Calculated properties

clean Rh(111) surface, surface Rh atom (bonded to 9 Rh, and to O of the adsorbate; 0.1 Å above the adsorbate-free surface's top heavy atom; one of 3 alike) beside intact adsorbed Ti(OMe)4, θ = 1.01 nm⁻² | r²SCAN+rVV10 | shortest bond length Rh-Rh: 2.67 Å | longest bond length Rh-Rh: 2.73 Å | bond length Rh-O (to the adsorbate): 2.11 Å